crystal; space group; system; theory; remark; result; experimental value
Zr2GaN; R-3m; -; HSE06; -; heat of formation -1.22 eV/atom; -
Ba2GeAl; R3m; -; TM; -; "density of states within about 0.2 eV of the Fermi energy 0.925 states/eV per atom; mean magnitude of the group velocity on the Fermi surface 2.966 10⁵ m/s"; -
NaInSe2; P-3m1; -; PBEsol; without LO-TO splitting; maximum zone-center phonon frequency (no LO-TO splitting) 212 cm^-1; -
BeTe; F-43m; +1.5% biaxial strain in the (111) plane; HSE06; -; computed smallest valence-to-conduction band gap at the same k-point 4.257 eV; unstrained BeTe (F-43m): smallest direct gap 4.2 eV
Cu3AuF8; C2/m; -; HSE06+D3(BJ); not the ground state; "maximum phonon frequency at Γ (simulation cell) 563.8 cm^-1; maximum local spin moment 0.840 μ_B; enthalpy of mixing ΔH_mix from the Cmce end members AuF2 and CuF2 -8.585 meV per atom"; -
Cs3LaLu2S6; Cm; -; r²SCAN; -; average Lu-site bond length (6 nearest neighbors) 2.733 Å; -
ZnLaRu2Ge2; P4mm; -; HSE06; -; heat of formation -0.57 eV/atom; -
Y2ZrP3; I4/mmm; -; PET-OMAD-S (machine-learned potential); -; bulk modulus B 96 GPa; -
GaB2P3; P3m1; at 16 GPa; r²SCAN; -; atomic volume 12.9 Å^3/atom; -
RbKLaYO4; P2/m; -; PBEsol; -; computed band-gap energy 3.25 eV; -
Rb2AgRhF6; Fm-3m; -; r²SCAN; -; "lowest optical phonon frequency at Γ (imaginary shown as negative) 23.34 cm^-1; direction-averaged optical dielectric constant 3.147; orientationally averaged refractive index in the long-wavelength limit 1.774; birefringence n_∥ − n_⊥ relative to the optic axis 0.000"; -
half-Heusler TiCoSb; -; uniaxial strain ∥ [110]: -3%, transverse dimensions constant; optB88-vdW; -; "E_strained − E_unstrained 12.06 meV per atom; longitudinal stress in uniaxial tension (+) or compression (−) -7.697 GPa"; -